compound	case	functional	oxygen-17 hyperfine interaction tensor eigenvalue closest to zero [MHz]	¹⁷O HFC principal value A$_{ii}$ (second largest in magnitude) [MHz]	largest-magnitude principal value of the ¹⁷O hyperfine tensor [MHz]	core contribution to the ¹⁷O Fermi contact term [MHz]
ZnO	defect pair of Li at the Zn position and a Zn monovacancy, charge -1, spin 1, about C1 symmetry, nucleus: O with 2 Zn at 1.97 Å and 1 Li at 1.99 Å, with the most spin	HSE06	39.7	40.8	-158	56.8